DFT results

β-tin(IV) nitride, (0001) surface, 8.6 Å thin film by PET-OMat-S (machine-learned potential) (remark: doubtful: the cell's symmetry or starting geometry may have kept it from a lower structure) → surface energy 1.52 J/m2
B2 Fe1 Ti1 in Pmn21, (100) surface, 9.1 Å thin film by SevenNet-l3i5 (machine-learned potential) (remark: not the ground state) → surface energy 2.79 J/m2
epsilon-FeSi-type nickel monosilicide, (001) surface, 6.8 Å thin film by PET-MAD-S 1.6 (machine-learned potential) → surface energy 0.99 J/m2
C1 Nb2 O2 Se1 in P21, (100) surface, 16.3 Å thin film by PBEsol → surface energy 0.42 J/m2
ordered AlP0.5As0.5 in P3m1, (11-20) surface, 3.9 Å thin film by PBEsol (remark: doubtful: it includes the strain energy of another functional's geometry) → surface energy 0.72 J/m2
Nb1 P1 Se1 in Immm, (001) surface, 6.2 Å thin film by LDA (remark: doubtful: it includes the strain energy of another functional's geometry) → surface energy 1.38 J/m2
hexagonal vanadium disilicide, (0001) surface, 10.5 Å thin film by PET-OMat-S (machine-learned potential) → surface energy 1.98 J/m2
Ge1 Si3 Ti1 V1 in C2, (100) surface, 6.2 Å thin film by PBE → surface energy 1.75 J/m2
Cu2GeSe3 in Cc, (010) surface, 17.6 Å film by PBEsol → surface energy 0.43 J/m2
Be1 O2 Zn1 in I-42d, (110) surface, 9.1 Å thin film by MACE-MPA-0 (machine-learned potential) → surface energy 1.17 J/m2
Co1 Ni1 Si4 in C2/m, (100) surface, 12.3 Å thin film by PBEsol → surface energy 1.55 J/m2
Ba3 P4 in Fdd2, (010) surface, 18.3 Å thin film by CHGNet 0.3.0 (machine-learned potential) → surface energy 0.16 J/m2
half-Heusler MnPtSb, (110) surface, 8.7 Å thin film by PBEsol → surface energy 1.22 J/m2
NiSi2 in Fm-3m, (111) surface, 9.3 Å film by PBEsol → surface energy 1.21 J/m2
L12 YIn3, (111) surface, 7.9 Å thin film by rVV10 (remark: doubtful: it includes the strain energy of another functional's geometry) → surface energy 0.83 J/m2
RuTiO4 in Cmmm, (010) surface, 10.0 Å film by PBE → surface energy 0.57 J/m2
H1 I1 Li2 O1 in Pnma, (001) surface, 6.6 Å thin film by r2SCAN (remark: doubtful: it includes the strain energy of another functional's geometry) → surface energy 0.22 J/m2
RuO2 in P42/mnm, (001) surface, 15.5 Å film by PBE (remark: doubtful: it includes the strain energy of another functional's geometry) → surface energy 1.74 J/m2
O4 V1 W1 in Cmmm, (100) surface, 10.0 Å thin film by MACE-MPA-0 (machine-learned potential) → surface energy 1.29 J/m2
ordered Hg0.8Zn0.2Se in R3m, (11-20) surface, 6.4 Å thin film by PBEsol → surface energy 0.23 J/m2
lithia in Fm-3m, (111) surface, 16.0 Å thin film by PBE → surface energy 0.53 J/m2
B2 W0.5Mo0.5, (110) surface, 17.8 Å thin film by r²SCAN+rVV10 (remark: doubtful: it includes the strain energy of another functional's geometry) → surface energy 3.61 J/m2
Li1 Sc1 in P4/nmm, (100) surface, 4.8 Å thin film by PBEsol → surface energy 0.86 J/m2
La2ScFeO6 in P-6m2, (11-20) surface, 5.7 Å film by PET-OMat-S (machine-learned potential) (remark: not the ground state) → surface energy 0.76 J/m2